Simulation summary

crystal & system & theory & remark & IS energy referenced to the separated reactants, neutral dangling bond and gas-phase NH3 [eV] \\
\hline
interface between SiO2 and Si(110) & Si dangling bond (backed by three Si, a centre of the Pb family) near the interface, 0.9 Å into the Si from interface 1, total charge 0, reaction: Si• + NH3 → Si-NH2 + H & r2SCAN+rVV10 & one path at one site in one model; the released atom ends up bonded, not free; an end point may not be fully relaxed; the path dips below its start; not checked against measurements & -0.10 \\